## Ti<sub>6</sub>N (space group #162), (0001) biaxial strain, ε = +0.5%
MS2 results
calculated band gap: 0.0 eV